Crystal & Space group & System & Method & Remark & Substitutional energy [eV] \\
\hline
Ge$_{2}$SnTe$_{3}$ & No. 8 & $\mathrm{Li_{Ge}}$ (site 4 of 4), 1 out of 12 & GGA-PBEsol & - & -1.42 \\
Ca$_{3}$Ag$_{2}$Al$_{9}$ intermetallic & No. 12 & $\mathrm{Sn_{Al}}$ (8-fold site), 1 out of 18 & GGA-PBEsol & - & -0.04 \\
W$_{2}$Fe$_{3}$Al$_{2}$ intermetallic & No. 160 & $\mathrm{Ru_{Fe}}$ (site 3 of 3), 1 out of 12 & r²SCAN & - & -0.47 \\
TaCoNiSi3 & R3m & Mn substituting for Co, 1 in 4 & r²SCAN & - & 1.03 \\
Pb$_{3}$S$_{2}$Sn$_{2}$Te$_{3}$ & No. 8 & $\mathrm{Al_{Sn}}$ (next to 3 S and 3 Te), 1 out of 6 & PET-OMAD-S (machine-learned potential) & - & -0.30 \\
SbScTe$_{4}$Tl$_{2}$ & No. 10 & $\mathrm{Pb_{Tl}}$ (site 1 of 2), 1 out of 8 & PET-MAD-S 1.6 (machine-learned potential) & - & 0.26 \\
Ta$_{2}$V$_{3}$Co intermetallic & No. 166 & $\mathrm{Ti_{V}}$, 1 out of 12 & rev-vdW-DF2 & doubtful: it includes the strain energy of another functional's geometry & 0.17 \\
ScAl2B3N6 & Cm & Zn substituting for Al (site 2 of 2), 1 in 6 & PET-OMat-S+D3(BJ) (machine-learned potential) & - & 3.29 \\
GeSi$_{12}$Sn$_{3}$ & No. 8 & $\mathrm{In_{Sn}}$ (next to 3 Si and 1 Sn), 1 out of 9 & r²SCAN & - & 0.15 \\
Mo$_{4}$S$_{4}$Se$_{3}$Te & No. 1 & $\mathrm{As_{S}}$ (site 1 of 4), 1 out of 8 & r2SCAN+D3(BJ)-ATM & - & 1.69 \\
VPd$_{8}$ intermetallic & No. 139 & $\mathrm{Zn_{Pd}}$ (next to 10 Pd and 2 V), 1 out of 24 & MACE-MPA-0 (machine-learned potential) & - & -1.13 \\
Mg3YPd4 & P4/mmm & Lu substituting for Y, 1 in 4 & MS-B86bl & doubtful: it includes the strain energy of another functional's geometry & -0.19 \\
palladium silicide (Pd$_{2}$Si) & No. 157 & $\mathrm{Ga_{Pd}}$ (11-fold site), 1 out of 18 & HSE & doubtful: it includes the strain energy of another functional's geometry & 1.44 \\
β-Mn-type Al$_{2}$CMo$_{3}$ & - & $\mathrm{W_{Mo}}$, 1 out of 12 & rev-vdW-DF2 & doubtful: it includes the strain energy of another functional's geometry & 0.29 \\
indium gallium aluminum arsenide (In$_{4}$GaAl$_{2}$As$_{7}$) & No. 8 & $\mathrm{Sb_{As}}$ (site 3 of 7), 1 out of 21 & optPBE-vdW & doubtful: it includes the strain energy of another functional's geometry & 0.47 \\
Ag$_{2}$PdSn intermetallic & No. 187 & $\mathrm{Li_{Pd}}$, 1 out of 9 & vdW-DF2 & doubtful: it includes the strain energy of another functional's geometry & -1.15 \\
titanium tantalum carbide (Ti$_{3}$Ta$_{2}$C$_{4}$) & No. 12 & $\mathrm{Pb_{Ta}}$, 1 out of 6 & DFT-LDA & doubtful: it includes the strain energy of another functional's geometry & 5.20 \\
thallium zirconium bromide (Tl$_{2}$ZrBr$_{6}$) & No. 12 & $\mathrm{Zn_{Tl}}$, 1 out of 8 & r²SCAN & - & 2.21 \\
MgTiCu$_{4}$ intermetallic & No. 216 & $\mathrm{Hf_{Ti}}$, 1 out of 4 & r2SCAN+SOC & - & -0.48 \\
titanium cobalt germanide (Ti$_{2}$Co$_{3}$Ge) & No. 194 & $\mathrm{As_{Ge}}$, 1 out of 6 & SevenNet-l3i5 (machine-learned potential) & - & -0.17 \\
Al$_{6}$N$_{5}$P & No. 157 & $\mathrm{C_{P}}$, 1 out of 6 & r2SCAN+D3(BJ)-ATM & - & 2.05 \\
TiNb3CN3 & Pm-3m & Si substituting for C, 1 in 4 & AM05 & doubtful: it includes the strain energy of another functional's geometry & 4.10 \\
B-type O$_{3}$Y$_{2}$ & - & $\mathrm{Se_{O}}$ (site 5 of 5), 1 out of 18 & HSE & - & 4.31 \\
La4Pt3Ni & Pmm2 & Pd substituting for Ni, 1 in 4 & r2SCAN+rVV10 & - & -1.24 \\